[PBE0-D3(BJ)//ωB97X-D3(BJ)] reactant complex of the gas-phase reaction Ru(cyclo[CHCHCHCHN])(EtCp) + Si(O)(OSiH3)3 → Ru(cyclo[C(CHCH3)CHCHCHCH])(cyclo[CHCHCHCHN]) + Si(OH)(OSiH3)3, doublet; second reactant: a molecular model of a non-bridging oxygen, which is an Si-O radical; surface modeled: silica (remark: not checked against measurements): ΔH_298 with respect to the isolated reactants = -118.0 kJ/mol
[PBEsol ΔSCF on HSE06 geometries] SiO2 on InGaZnO4 (both amorphous), O atom (bonded to 2 Si at 1.63 Å with an angle of 131°; 4.9 Å from the defect's centre; 5.5 Å into the amorphous SiO2 from the other interface) at an O vacancy (charge 0; 3.0 Å into the amorphous SiO2 from the interface) in a stack (remark: atoms' shifts narrowly missed their lab check; one small model of the interface): O 1s core-level shift relative to the same atom in the defect-free structure = -0.04 eV, O 1s initial-state shift referenced to the same atom without the defect = -0.04 eV, core-hole screening contribution to the O 1s shift with respect to the same atom in the absence of the defect = 0.00 eV
[RPBE//rev-vdW-DF2] Ru(acac)2(CO)2* → Ru(acac)(CO)2* + acac* on Ru(10-15) with 4.1 CH3 nm⁻² preadsorbed, 1.69 nm² cell, acac: acetylacetonate (remark: DFT didn't follow the whole path; the reactant is unbound in this method, so this means little): activation energy from the adsorbed reactant = 1.24 eV
[LAK on r2SCAN geometries] amorphous In-Ga-Zn oxide (In:Ga:Zn = 4:1:1), H atom (neighbours In at 1.86 Å (which has 4 O), In at 2.02 Å (5 O); nearest O at 2.47 and 2.57 Å) at interstitial H (charge -1; as H on metal; nearest metals In at 1.9 Å, In at 2.0 Å, In at 2.7 Å, In at 2.9 Å and In at 3.5 Å) (remark: such values missed their lab check, which had only other elements; a learned potential made the glass; usually not the lowest form at this charge): ²H NMR quadrupolar coupling parameter C_Q = 0.038 MHz, quadrupolar asymmetry parameter ηQ = 0.82
[ωB97M-V/SMD//B3LYP-D4] first reaction intermediate formed when HF breaks the Si-N bond of SiF3-NHBH2 (a model cluster for SiBN) in water, 3 further explicit waters, etchant at 1 mol/L, associative path; at this point: adduct: Wiberg bond index of the Si–N bond to the leaving group = 0.69, IAO-derived charge of the silicon center = 2.02 e, IAO charge on the leaving N = -0.97 e
[transition-state theory on PBEsol with r2SCAN+rVV10's prefactor] Ga_1 on Pt(100) (remark: the same calculation in r2SCAN+rVV10 missed its lab check on barriers; the prefactor is assumed, and may be tenfold off): exchange rate per path with a surface atom at 25 °C = 8.3 s⁻¹, exchange rate per path with a surface atom at 100 °C = 2000 s⁻¹, exchange rate per path with a surface atom at 250 °C = 1.1e+06 s⁻¹, exchange rate per path with a surface atom at 400 °C = 3.4e+07 s⁻¹
[HISS] InGaZnO4 (space group #10), defect pair of a F interstitial defect and substitutional Si on the Ga site, ordered-cation model, N↑ − N↓ equivalent to 2 μB at q = +2 and 1 μB at q = +1 (remark: the same atoms are lower as another defect; the pair isn't bound at some charges; this method missed its lab check): (+2/+1) CTL above the VBM = 0.64 eV, (+2/+1) CTL below the CBM = 3.41 eV
[r2SCAN+rVV10] SiH3(NiPr2) on aminated monoclinic-phase HfO2(001), 3.8 μ₂-NH2 and 3.8 μ₂-OH per nm², molecular adsorption, coverage 0.95 nm⁻² (remark: the surface is metastable, as it has a lower form): deformation energy of the surface = 0.03 eV, adsorbate deformation energy = 0.02 eV, interaction energy between the deformed adsorbate and the deformed surface = -0.77 eV, nonlocal dispersion contribution to the adsorption energy = -0.48 eV
[ωB97M-V/SMD//B3LYP-D4] the aqueous cleavage of the Al-N bond of Al(OH)2(H2O)-NHAl(OH)2(H2O) (a cluster model of AlN) by HCl, 3 further explicit waters, etchant at 1 mol/L, its parts already together, direct path with no adduct (remark: this method missed its lab check; the change with temperature is unreliable; the metal has fewer neighbors than in many solids, so may react far more easily than its film; the metal may hold too few waters; ωB97M-V's barriers on metals are below measured ones; forms with a further bridge, which can be much lower, were left out): ΔG‡ at 80 °C (maximum rise in G from the reactants or any prior minimum) = 62.0 kJ/mol, log10 k (Eyring, per bond, k in s⁻¹, 80 °C, 1 M preassociated etchant) = 3.7
[binary-encounter-Bethe (BEB) theory on G0W0 levels//ωB97X-D3(BJ)] gaseous Co(iPr-amd), name: (N,N'-diisopropylacetamidinato)cobalt (remark: not checked against measurements): total electron-impact ionization cross section Q_ion(8 eV) = 0.419 Å², total electron-impact ionization cross section Q_ion(10 eV) = 1.30 Å², total electron-impact ionization cross section Q_ion(12 eV) = 2.52 Å², total electron-impact ionization cross section Q_ion(15 eV) = 5.85 Å², total electron-impact ionization cross section Q_ion(20 eV) = 12.9 Å², total electron-impact ionization cross section Q_ion(30 eV) = 22.9 Å²
[ωB97X-D3(BJ)] reactant complex of the gas-phase protolysis TaHCp2(OH)2 + H2O → TaCp2(OH)3 + H2, calculated as a singlet: molar entropy at 298 K and 1 bar referenced to the isolated reactants = -135.9 J/(mol K), net charge of the first reactant fragment from Hirshfeld population analysis = 0.07 e
[r2SCAN+rVV10] single Nb adatom at a close-packed step of Au(100) (remark: this method missed its lab check on metal adatoms; a lower site may have been missed; the adatom is metastable, as it's lower once it enters or rearranges the surface): E_ads at the step foot (vs. free atom, negative = bound) = -4.826 eV
[RPBE-D3//r2SCAN+rVV10] ZnEt2 adsorbed on Ge(100)-(2×1), with one SH and one H on each dimer, and every SH on the same side of the row, molecular adsorption, coverage 0.78 nm⁻² (remark: not checked against measurements; at best metastable, as a reacted form is lower in r2SCAN+rVV10): E_ads (negative for stable adsorption) = -0.58 eV
[rev-vdW-DF2] ZrO2(001) (monoclinic, clean surface), ordered monolayer of the thiol C4H10S (R-SH → RS* + H*, R = butyl, H* on a surface anion), molecules packed at 3.73 per nm², 1 to a cell (remark: this kind of calculation missed its lab check; such tilts were far too large): chain tilt θt away from the perpendicular to the surface = 41 °
[ωB97M-V//r2SCAN+rVV10 with a CCSD(T) cluster correction] OH-terminated α-cristobalite SiO2(101) (4.9 single silanols/nm²), etch step (*NH)3SiF + HF(g) + HF(g) → (*NH)2SiF2 + *NH2 + HF(g) (HF breaking the Si-N back bond, with a second HF as the proton's relay; NH in place of three of the site's O neighbours), simulation cell with a 1.63 nm² cross-section parallel to the surface (remark: r2SCAN+rVV10 missed its lab check on barriers; a better way to the gas may need less; a higher saddle may lie on the way; the saddle covers only a later part of the step): overall activation barrier including product desorption (maximum energy increase from any state to a subsequent one) = 0.45 eV
[r2SCAN ΔSCF on r2SCAN+rVV10 geometries] (100)-oriented Si0.5Ge0.5 with a bare surface (tilted dimers, p(2×2) superstructure), F atom (bonded to C; one of 6 alike) of intact adsorbed hexafluorobutadiene, adsorption density 0.82 nm⁻² (remark: not checked against measurements; one random arrangement of the alloy): core-level F 1s binding-energy shift relative to F bonded to C in gaseous C4F6, a mean over 6 such atoms = -3.14 eV, initial-state contribution to the F 1s XPS shift relative to F bonded to C in the isolated C4F6 molecule, averaged over 6 such atoms = -1.05 eV, final-state component of the F 1s core-level shift (CLS) vs. F bonded to C in gas-phase C4F6, mean of 6 such atoms = -2.09 eV